We ran ωB97M-V//ωB97X-D3(BJ) on gaseous IO2 (name: iodine dioxide) and found that its energy change of the anion on relaxation from the neutral geometry is -0.18 eV.
When the etch step (*Ge)2(*SiH)SiF + HF(g) → (*Ge)2SiF2 + *SiH2 (HF breaking the Si-Si dimer bond; Ge in place of two of the site's Si neighbours) on Si(100)-(2×1), with one H on each dimer atom (1.18 nm² cell) is calculated with transition-state theory on ωB97M-V//r²SCAN+rVV10 (remark: r2SCAN+rVV10 missed its lab check on barriers), the log10 of the reaction rate per free site (s⁻¹) from the gas at 1 Torr and 25 °C is -17.5, the log10 of the reaction rate per free site (s⁻¹) from the gas at 1 Torr and 250 °C is -8.6, the log10 of the reaction rate per free site (s⁻¹) from the gas at 1 Torr and 600 °C is -3.8, the lg(k/s⁻¹) at 25 °C, reactant already adsorbed is -13.5, the lg(k/s⁻¹) at 250 °C, reactant already adsorbed is -2.4 and the lg(k/s⁻¹) at 600 °C, reactant already adsorbed is 3.5.
We ran r²SCAN on an O atom (neighbours Ga at 1.84 Å (which has 5 O), In at 2.06 Å (6 O), In at 2.17 Å (6 O)) in amorphous InGaZnO_x (In/Ga/Zn molar ratio 4/1/1) (defect-free, melt-quenched sample 2) (remark: not checked against measurements; a learned potential made the glass) and found that its initial-state ΔBE(O 1s) vs. the O mean in the defect-free film is -0.28 eV.
We ran r²SCAN+rVV10 on triethylaluminium adsorbed on a full inhibitor layer of (dimethylamino)trimethylsilane (bound by SiMe3(NMe2) → SiC5H14N* + ½ H2; 2.0 per nm²), less one molecule per cell, on clean tungsten (110) surface (1.48 nm² surface unit cell) (remark: not checked against measurements) and found that its E_ads of the molecule (negative = bound) is -2.61 eV.
We ran ωB97M-V without VV10//ωB97X-D3(BJ) on gaseous Ru(O2CH) (name: (formato)ruthenium) and found that its molecular dipole moment is 3.07 D.
We ran r²SCAN + T-matrix and Boltzmann transport on Re on Al's site in wurtzite AlN (space group P63mc) (charge +2, 2 unpaired electrons, no free-carrier scattering, 1e20 defects/cm³, averaged over directions) (remark: this method missed its lab check on dopants that give free carriers; leaves out scattering by the defect's spin or reorientation) and found that its lattice thermal conductivity κ_L at 300 K in the mass-only approximation for defect scattering is 121 W/(m·K).
We ran optB88-vdW//rev-vdW-DF2 on the elementary step CH₃CH(CH₃)NC(CH₃)NC(CH₃)CH₃* → CH₃CH(CH₃)NC(CH₃)NC(CH₂)CH₃* + H* at the Al/Ni-terminated (110) surface of NiAl (remark: not checked against measurements) and found that its reaction energy with each species adsorbed separately is -0.06 eV.
When the isolated neutral F–Zr diatomic system (lowest electronic state found, classical scattering, repulsive part of the potential, vs. center-of-mass energy) is calculated with scalar-relativistic PBE0 (remark: not checked against measurements), the transport cross section at 100 eV is 2.69 Å², the transport cross section at 300 eV is 1.66 Å², the transport cross section at 1000 eV is 0.840 Å² and the transport cross section at 3000 eV is 0.379 Å².